DFT (r2SCAN) gives an O atom (neighbours In at 2.05 Å (which has 5 O), In at 2.10 Å (6 O), In at 2.11 Å (5 O); 2.69 Å from the defect) at interstitial H (charge -1; as H on metal; nearest metals In at 1.8 Å, In at 2.1 Å, Zn at 3.0 Å, In at 3.1 Å and In at 3.4 Å) in amorphous oxide with a metal composition of In:Ga:Zn = 4:1:1 (remark: such values missed their lab check; a learned potential made the glass; usually not the lowest form at this charge) a ¹⁷O NMR quadrupolar coupling parameter C_Q of 5.15 MHz and a quadrupolar asymmetry parameter η$_{Q}$ of 0.71.
hybrid DFT (HSE06) gives a Ru dopant on an Al site in AlN (charge 0, spin 1/2, about C1 symmetry, nucleus: Al with 4 N at 1.88 to 1.89 Å, 3.15 Å from the atom with the most spin) a ²⁷Al C$_{Q}$ of -1.71 MHz, an electric field gradient asymmetry parameter of 0.20, a spin-up minus spin-down electron count in the atom's Voronoi cell of 0.007 electrons, a s-orbital spin population in the atom's PAW sphere of 0.002 electrons, a p contribution to the site's PAW-sphere spin magnetisation of 0.001 electrons and an integrated d spin density inside the atomic PAW sphere of 0.001 electrons.
hybrid DFT (HSE06) predicts that substitutional S on the Si site with added H near the Si$_{4}$O$_{5}$N$_{2}$/Si(001) interface (2.9 Å on the silicon side of interface no. 1) (remark: one site in one model; this method missed its lab check) has an isotropic HFCC (29Si) of the atom with the largest spin population, charge state 0 of -268.8 MHz.
optB86b-vdW on r2SCAN geometries predicts that vacancy-mediated migration of Mn in orthorhombic ZrSi$_{2}$ [Cmcm, orthorhombic] (substitutional on the Zr site, bound to V_Zr, lattice parameters c < a < b) (remark: the same calculation in r2SCAN missed its lab check) has an E$_{a}$ for diffusion at constant c$_{v}$ of 3.68 eV.